DFT results

1. free-standing Hf₀.₅Zr₀.₅O₂ slab (parent phase: monoclinic P21/c, orientation: (1̄11), cation layers: 5), 3 NH₃ adsorbed on each side of the slab per 44 Å² cell, alternating Hf and Zr cation planes: r2SCAN+rVV10 (remark: not checked against measurements; sensitive to the arrangement of H) average cation–NH₂ bond length for NH₂ coordinated to 2 cations on the lower-vacuum-level face 2.27 Å, atoms-in-molecules (AIM) charge averaged over NH₂ species bonded to 2 cations on the face with the lower-lying vacuum level -0.64 e, mean bond distance of NH₃ attached to 1 cation on the side with the lower vacuum level 2.45 Å, mean Bader charge on NH₃ coordinated to 1 cation on the lower-vacuum-level side 0.03 e, average metal–oxygen bond distance for O bonded to 3 cations on the side with the lower vacuum level 2.12 Å, average Bader charge of 3-fold cation-coordinated oxygen at the lower-vacuum-level surface -1.32 e